Calculated properties

r2SCAN+rVV10 gives gallium(II) chloride in Pnna, orthorhombic a root mean square displacement (RMSD) of Ga along the crystallographic a axis at 298 K of 0.186 Å, an rms vibrational amplitude of Ga in the b direction at 298 K of 0.202 Å, a Ga c-axis RMS displacement at 298 K of 0.200 Å, a root mean square displacement (RMSD) of Cl along the crystallographic a axis at 298 K of 0.174 Å, an rms vibrational amplitude of Cl in the b direction at 298 K of 0.198 Å and a Cl c-axis RMS displacement at 298 K of 0.189 Å. r2SCAN+U predicts that orthorhombic AlFeO₃ has a root mean square displacement (RMSD) of O along the crystallographic a axis at 298 K of 0.068 Å, an rms vibrational amplitude of O in the b direction at 298 K of 0.069 Å and an O c-axis RMS displacement at 298 K of 0.071 Å. r2SCAN+rVV10 gives CeCsS₂ in R-3m, rhombohedral a Cs c-axis RMS displacement at 298 K of 0.117 Å, an rms thermal displacement of Cs atoms normal to the c axis at 298 K of 0.142 Å, a Ce c-axis RMS displacement at 298 K of 0.101 Å, an rms thermal displacement of Ce atoms normal to the c axis at 298 K of 0.081 Å, a S c-axis RMS displacement at 298 K of 0.103 Å and an rms thermal displacement of S atoms normal to the c axis at 298 K of 0.098 Å. r2SCAN+rVV10 gives BiCuSr in P6₃/mmc, hexagonal a Sr c-axis RMS displacement at 298 K of 0.103 Å, an rms thermal displacement of Sr atoms normal to the c axis at 298 K of 0.106 Å, a Cu c-axis RMS displacement at 298 K of 0.149 Å, an rms thermal displacement of Cu atoms normal to the c axis at 298 K of 0.103 Å, a Bi c-axis RMS displacement at 298 K of 0.116 Å and an rms thermal displacement of Bi atoms normal to the c axis at 298 K of 0.086 Å. r²SCAN predicts that SnHg₂SiP₄ in I-4, tetragonal has a Hg c-axis RMS displacement at 298 K of 0.137 Å, an rms thermal displacement of Hg atoms normal to the c axis at 298 K of 0.133 Å, a Sn c-axis RMS displacement at 298 K of 0.091 Å, an rms thermal displacement of Sn atoms normal to the c axis at 298 K of 0.093 Å, a Si c-axis RMS displacement at 298 K of 0.086 Å and an rms thermal displacement of Si atoms normal to the c axis at 298 K of 0.087 Å. r²SCAN gives kesterite CZGS a S c-axis RMS displacement at 298 K of 0.090 Å and an rms thermal displacement of S atoms normal to the c axis at 298 K of 0.089 Å. r2SCAN+U predicts that GaCoMgO₄ in P4₁22, tetragonal has a Mg c-axis RMS displacement at 298 K of 0.065 Å, an rms thermal displacement of Mg atoms normal to the c axis at 298 K of 0.064 Å, a Co c-axis RMS displacement at 298 K of 0.049 Å, an rms thermal displacement of Co atoms normal to the c axis at 298 K of 0.049 Å, a Ga c-axis RMS displacement at 298 K of 0.057 Å and an rms thermal displacement of Ga atoms normal to the c axis at 298 K of 0.056 Å. r²SCAN gives calcium ruthenium trioxide in Cmcm, orthorhombic a root mean square displacement (RMSD) of Ca along the crystallographic a axis at 298 K of 0.065 Å, an rms vibrational amplitude of Ca in the b direction at 298 K of 0.074 Å, a Ca c-axis RMS displacement at 298 K of 0.080 Å, a root mean square displacement (RMSD) of Ru along the crystallographic a axis at 298 K of 0.049 Å, an rms vibrational amplitude of Ru in the b direction at 298 K of 0.054 Å and a Ru c-axis RMS displacement at 298 K of 0.052 Å. r2SCAN+rVV10 predicts that CdMgTeSe in R3m, rhombohedral has a Se c-axis RMS displacement at 298 K of 0.129 Å and an rms thermal displacement of Se atoms normal to the c axis at 298 K of 0.122 Å. r²SCAN predicts that AgF3 in Pnma has a root mean square displacement (RMSD) of Ag along the crystallographic a axis at 298 K of 0.085 Å, an rms vibrational amplitude of Ag in the b direction at 298 K of 0.088 Å, an Ag c-axis RMS displacement at 298 K of 0.087 Å, a root mean square displacement (RMSD) of F along the crystallographic a axis at 298 K of 0.144 Å, an rms vibrational amplitude of F in the b direction at 298 K of 0.142 Å and a F c-axis RMS displacement at 298 K of 0.139 Å. r²SCAN gives Ca2CrN3 in P-1 a root mean square displacement (RMSD) of N along the crystallographic a axis at 298 K of 0.099 Å, an rms vibrational amplitude of N in the b direction at 298 K of 0.088 Å and a N c-axis RMS displacement at 298 K of 0.084 Å. r2SCAN+U predicts that V₂Al₂O₇ in C2/c, monoclinic has a root mean square displacement (RMSD) of Al along the crystallographic a axis at 298 K of 0.075 Å, an rms vibrational amplitude of Al in the b direction at 298 K of 0.072 Å, an Al c-axis RMS displacement at 298 K of 0.074 Å, a root mean square displacement (RMSD) of V along the crystallographic a axis at 298 K of 0.088 Å, an rms vibrational amplitude of V in the b direction at 298 K of 0.075 Å and a V c-axis RMS displacement at 298 K of 0.083 Å.